Simulation summary

Formula & Symmetry & Theory & out-of-plane (c-axis) ρλ product [10⁻¹⁶ Ω m²] \\
\hline
Ga₃PdRh₂ & P4/mmm, no. 123 & DFT (r2SCAN) & 11.17 \\